DFT-HSE06 run on hexagonal In3Pd2Y3 (P-62m) finished: density of states within about 0.2 eV of the Fermi level = 0.499 states/eV per atom
DFT (LDA) run on SnTe2 (P63mc), -3% biaxial strain in the (0001) plane, other dimensions held (remark: doubtful: it relaxed to a cell whose proportions differ from the given one's by over 8%) finished: density of states within about 0.2 eV of the Fermi level = 0.509 states/eV per atom, energy relative to the unstrained cell = 19.70 meV/atom, mean in-plane stress, positive in tension = -3.792 GPa
DFT-PBEsol run on rhombohedral Mn3CdSe2Te2 (R3m), at 0.5 GPa (remark: not the ground state) finished: density of states within about 0.2 eV of the Fermi level = 0.391 states/eV per atom, spin polarisation near the Fermi level = -59.54 %, largest spin moment on one atom = 4.338 μB
DFT-PBEsol run on cubic Cr7Ge (Pm-3) finished: density of states within about 0.2 eV of the Fermi level = 0.947 states/eV per atom
BEEF-vdW run on PtCu3Al6 (P3m1) finished: density of states within about 0.2 eV of the Fermi level = 0.304 states/eV per atom
DFT-r2SCAN run on cubic CoTa (Pm-3m) (remark: not the ground state) finished: density of states within about 0.2 eV of the Fermi level = 0.307 states/eV per atom, mean Fermi velocity = 4.678 10⁵ m/s, spin polarisation near the Fermi level = 37.88 %, largest spin moment on one atom = 1.681 μB
WC run on rhombohedral Ga4NiPt2Y (R-3m) finished: density of states within about 0.2 eV of the Fermi level = 0.426 states/eV per atom
DFT-HSE06 run on hexagonal Mn3Si (P63/mmc), spins parallel finished: density of states within about 0.2 eV of the Fermi level = 0.291 states/eV per atom, spin polarisation near the Fermi level = -5.42 %, largest spin moment on one atom = 3.204 μB; vs expt.: Mn3Si (D0_3, Fm-3m): ordered moment 0.19 μB (for Mn, 4.2 K, B/D sites)